{"compound": "RuTe2", "space_group": "Pa-3", "method": "r2SCAN", "net spin moment [μ_B/atom]": 0.00}
{"compound": "CsSnBi(100) surface", "space_group": "#44", "method": "r2SCAN", "surface energy σ [J m⁻²]": 0.17}
{"compound": "K2NaAl3Sn15", "space_group": "#1", "system": "temperature: 900, bands: hse06, carriers: holes, doping: 19", "method": "strained cells' stresses (r2SCAN+rVV10)", "longitudinal elastic constant supplied to AMSET [GPa]": 71}
{"compound": "BaPbSn2O6", "space_group": "#146", "method": "an optimally tuned hybrid with spin-orbit coupling", "calculated band-gap energy [eV]": 3.10}
{"compound": "ordered K0.5Na0.5O(10-10) surface", "space_group": "#194", "method": "r2SCAN", "surface energy σ [J m⁻²]": 0.58}
{"compound": "Hf4Ta8BiSb2As", "space_group": "#25", "method": "r2SCAN", "density ρ [g/cc]": 14.23, "decomposition energy (negative if stable) [meV/atom]": 54, "energy of cohesion [eV atom⁻¹]": 6.49, "electronic DOS g(E_F) [per eV per atom]": 0.47}
{"compound": "Mg2AlSi2", "space_group": "#164", "method": "r2SCAN", "average volume per atom [Å3/atom]": 19.1}
{"compound": "CaPbSnTe3", "space_group": "#44", "system": "temperature: 600, bands: hse06, carriers: holes, doping: 19", "method": "phonons at Γ and the response to a field (r2SCAN+rVV10)", "effective POP energy [meV]": 15}
{"compound": "calcium metavanadate", "space_group": "#149", "method": "r2SCAN+U", "net spin moment [μ_B/atom]": 0.00}
{"compound": "Re3C", "space_group": "#167", "method": "r2SCAN", "net spin moment [μ_B/atom]": 0.00}
{"compound": "Ge3P4(001) surface", "space_group": "#121", "method": "r2SCAN", "surface energy σ [J m⁻²]": 0.51}
{"compound": "Ge4SbAs7", "space_group": "Pmc21", "method": "Meep, on r2SCAN+rVV10 with the gap of HSE06", "wire grid polarizer contrast ratio at 365 nm [dB]": 58.5, "wire-grid polarizer transmittance at 365 nm [%]": 57}